Computed values

* Cd3MgS2Se2 in #42: DFT-LDA m_e* 0.11 mₑ
* Mg4O3Se in #221: DFT (PBEsol) m_e* 0.26 mₑ
* InGa3SbAs3 in Pm: HSE06 hybrid DFT m_e* 0.04 mₑ
* Al4P3Sb2Sc in #1: DFT (PBEsol) m_e* 0.54 mₑ
* B2CaO6Ti in #167: r2SCAN+rVV10 (remark: doubtful) m_e* 4.16 mₑ
* AsCa4ClSe2 in #139: mTASK (remark: doubtful) m_e* 0.44 mₑ
* CaS5Ti2 in #5: r2SCAN meta-GGA (remark: doubtful: the gap is so narrow that the bands may be inverted) m_e* 1.41 mₑ
* Y4O4IBr3 in Cm: r2SCAN+D3(BJ) m_e* 1.21 mₑ
* GaLuNb2O8 in #8: r2SCAN meta-GGA m_e* 1.30 mₑ
* NaScSeTe in #160: DFT (PBEsol) m_e* 0.59 mₑ
* Mg4Nb2O9 in #176: r2SCAN meta-GGA m_e* 1.17 mₑ
* AlNaTe2 in #166: r2SCAN meta-GGA m_e* 0.30 mₑ
* Au2MgO4 in #88: DFT (PBEsol) (remark: doubtful: two programs disagree under PBEsol) m_e* 4.24 mₑ
* CdMgP4Si2 in #82: TASK m_e* 0.38 mₑ
* LiRhS2 in #166: DFT (PBEsol) (remark: doubtful) m_e* 0.73 mₑ
* Al3As7Ga2In2 in #160: DFT (PBEsol) (remark: doubtful: the gap is so narrow that the bands may be inverted) m_e* 0.04 mₑ